Si:Sn (Fd-3m, [Sn] = 7.7×10²⁰ cm⁻³, 1.56% of Si sites), neutral dopants in a periodic supercell, lattice constants fixed at the undoped r2SCAN values, -43m site symmetry by r2SCAN (remark: not checked against measurements) => average distance from Sn to its nearest neighbors 2.525 Å, displacement Δr of Sn relative to the host lattice site 0.00 Å, average first-shell distance around the replaced atom in the undoped lattice 2.357 Å